{"formula": "TaSi3C4", "sg": "Amm2", "case": "neutral Ta vacancy, 32-atom cell, from the pure elements", "xc": "vdW-DF-cx", "remark": "doubtful: it includes the strain energy of another functional's geometry", "ΔEf [eV]": 2.80}
{"formula": "TiAl5", "sg": "Cmmm, no. 65", "case": "neutral hydrogen interstitial defect (H_i), Al-rich limit, 36-atom supercell", "xc": "PBEsol", "ΔEf [eV]": 0.30}